DFT results

amorphous In-Ga-O with In:Ga = 1:5, Ga atom (bonded to 4 O; 3.93 Å from the defect) at an O vacancy holding two H (charge 0; as two H on metals; the missing O was bonded to 3 Ga; nearest metals Ga at 2.0 Å, Ga at 2.0 Å, Ga at 2.5 Å, Ga at 3.2 Å and Ga at 3.6 Å); DFT-r2SCAN (remark: not checked against measurements; a learned potential made the glass; with the core hole its sign may differ); initial-state Ga 1s binding energy relative to the average for gallium in the defect-free film 0.01 eV; initial-state ΔBE(Ga 1s) vs. the same atom without the defect -0.10 eV
amorphous Ga-Zn-O with Ga:Zn = 2:1, Ga atom (bonded to 4 O; 2.64 Å from the defect) at an O vacancy (charge +2; the missing O was bonded to 2 Ga and 2 Zn; nearest metals Ga at 1.8 Å, Zn at 2.3 Å, Zn at 2.6 Å, Ga at 2.6 Å and Zn at 3.0 Å); DFT-r2SCAN (remark: not checked against measurements; a learned potential made the glass; includes a lasting rearrangement of the glass; without the cell's charged background, about 0.2 eV higher per unit of positive charge; with the core hole its sign may differ); initial-state Ga 1s binding energy relative to the average for gallium in the defect-free film 0.39 eV; initial-state ΔBE(Ga 1s) vs. the same atom without the defect 0.56 eV